{"formula": "Mg2Co2Ga3", "sg": "C2/m", "xc": "LDA", "theoretical band gap [eV]": 0.00}
{"formula": "SrCaAu2Ga2", "sg": "P-3m1", "case": "-2% uniaxial strain along [0001]", "xc": "HSE", "remark": "doubtful: the k-mesh, or the interpolation on it, may be too coarse", "density of states within about 0.2 eV of the Fermi level [states/eV per atom]": 0.386}